Computed values

With transition-state theory on rev-vdW-DF2 with r2SCAN+rVV10's prefactor, we obtain for Pd/1T-PtS2 monolayer (single adatom) (remark: the same calculation in r2SCAN+rVV10 missed its lab check on barriers; only a scale, as the barrier is under 3 kT) a per-path rate constant for hopping in the lowest-barrier direction at 25 °C of 7.3e+10 s⁻¹, a per-path rate constant for hopping in the lowest-barrier direction at 100 °C of 1.2e+11 s⁻¹, a per-path rate constant for hopping in the lowest-barrier direction at 250 °C of 2.2e+11 s⁻¹ and a per-path rate constant for hopping in the lowest-barrier direction at 400 °C of 3e+11 s⁻¹.

Calculations on a single adsorbed aluminum atom on (111)-oriented rhodium strained 1.5% in biaxial tension with transition-state theory on PBEsol (remark: not checked against measurements) yield a per-path rate constant for hopping in the lowest-barrier direction at 25 °C of 6.1e+08 s⁻¹, a per-path rate constant for hopping in the lowest-barrier direction at 100 °C of 3.6e+09 s⁻¹, a per-path rate constant for hopping in the lowest-barrier direction at 250 °C of 2.8e+10 s⁻¹ and a per-path rate constant for hopping in the lowest-barrier direction at 400 °C of 8.5e+10 s⁻¹.